At the vdW-DF-C09 level, orthorhombic Na2Al2Po3Te [Fmm2] (remark: doubtful) shows a direction-averaged hole mass mh (harmonic mean) of 0.383 m0. At the PBEsol+SOC level, tetragonal MnCo3Ga4 [P4/mmm] (+2% uniaxial strain along [001]) shows a calculated electronic band gap of 0.0 eV. At the SevenNet-0 (machine-learned potential) level, monoclinic Nb9Fe2Ru [C2/m] (+2% biaxial strain in the (001) plane, other dimensions held) shows a total energy per atom referenced to zero strain of 14.99 meV/atom and an average in-plane stress (tensile positive) of 6.622 GPa. According to HSE06 hybrid DFT, rhombohedral CsBrF6 (cesium hexafluorobromate) [R-3m] (+1.5% biaxial strain in the (11-20) plane) has a calculated electronic band gap of 5.3 eV. At the HSE06 hybrid DFT level, tetragonal Hf2MnFeRu4 [I4/mmm] shows a V/N of 15 Å^3/atom. According to HISS, rhombohedral W3Mo3SnGe [R3] (on the lattice of Nb3Mo3SnGe) has a calculated electronic band gap of 0.0 eV. According to r2SCAN meta-GGA, cubic Cs2SrMnI6 [Fm-3m] has a V/N of 46 Å^3/atom. According to DFT (PBEsol), Zn2AlGaP2O2 [Pc] has a formation energy per atom of -1.0 eV/atom. According to r²SCAN+SOC, monoclinic In2Al2N3Sb [Cm] has an electronic density of states near the Fermi level (within about 0.2 eV) of 0.164 states/eV per atom. At the optPBE-vdW level, tetragonal VRhZn [P4/nmm] shows a V/N of 14 Å^3/atom. According to optB88-vdW, orthorhombic Pb3S2Se [Cmcm] has a calculated electronic band gap of 0.4 eV. At the DFT (PBEsol) level, tetragonal LaMo2B2N [I4/mmm] shows an electronic density of states near the Fermi level (within about 0.2 eV) of 0.341 states/eV per atom, an intraband plasma frequency ωp (isotropic average) of 5.358 eV, an ab-plane unscreened plasma frequency of 5.584 eV, a c-axis Drude plasma frequency of 4.874 eV, a bulk resistivity × MFP, directional mean of 11.72 10⁻¹⁶ Ω m² and a product of resistivity and electron mean free path in the ab plane of 11.53 10⁻¹⁶ Ω m². At the r2SCAN meta-GGA level, monoclinic AsB3O6 [C2] shows a me* of 1.25 m0. At the r2SCAN meta-GGA level, InGa2AuAs4 [Pmm2] (remark: without LO-TO splitting) shows a maximum zone-center phonon frequency (no LO-TO splitting) of 252 1/cm. According to r²SCAN+D3(BJ)-ATM, wurtzite-stannite MgCu2SiSe4 (+2.4% uniaxial strain along [010], other dimensions held) has a calculated smallest valence-to-conduction band gap at the same k-point of 1.288 eV. At the r²SCAN+D3(BJ)-ATM level, tetragonal Lu3O4Br [P4/mmm] (remark: without LO-TO splitting) shows a maximum zone-center phonon frequency (no LO-TO splitting) of 579 1/cm.